{"formula": "Ba4Ir2O9", "sg": "No. 164", "case": "As-on-O substitution (As_O) (6-fold site), sublattice concentration 1/18", "xc": "DFT (r2SCAN)", "electronic density of states near the Fermi level (within about 0.4 eV) [states/eV per atom]": 0.325, "electron spin polarization in an energy window around EF [%]": -45.59, "total spin magnetic moment of the cell [μB]": 4.997, "max. atomic spin moment ms [μB]": 0.919}
{"formula": "NbW3S2Se6", "sg": "No. 44", "case": "neutral S-site vacancy (V_S), 24-atom simulation cell", "xc": "DFT (r2SCAN)", "remark": "doubtful: the average over energy may be far from the value at the Fermi level itself, and can even change the other way", "electronic density of states near the Fermi level (within about 0.4 eV) [states/eV per atom]": 0.189}
{"formula": "La2RuFeSi4", "sg": "Amm2", "case": "(010) surface, 6.3 Å film", "xc": "hybrid DFT (HSE06)", "remark": "doubtful", "work function [eV]": 3.7}
{"formula": "t-Se", "case": "substitutional Mo (Mo_Se), doped with 3.7% molybdenum", "xc": "PBEsol+DMFT", "largest persistent d-electron local moment in the paramagnet [μB]": 1.115, "max. instantaneous d moment [μB]": 2.043}
{"formula": "ordered Ga0.4Al0.6N", "sg": "No. 44", "xc": "MS2", "effective mass of electrons [m_e]": 0.25}
{"formula": "Ag3Zn4Al2", "sg": "No. 12", "case": "neutral Zn-site vacancy (V_Zn) (next to 6 Ag, 2 Al and 4 Zn), 36-atom simulation cell", "xc": "DFT-LDA", "electronic density of states near the Fermi level (within about 0.4 eV) [states/eV per atom]": 0.310}
{"formula": "BaGa4O7", "sg": "No. 15", "case": "S-on-O substitution (S_O) (site 3 of 4), sublattice concentration 1/14", "xc": "DFT-LDA", "remark": "doubtful: it includes the strain energy of another functional's geometry", "energy of substitution [eV]": 2.5}
{"formula": "RbMoPO5Cl", "sg": "P4/nmm", "case": "(100) surface, 6.5 Å film", "xc": "DFT-LDA", "max. atomic spin moment ms [μB]": 0.771}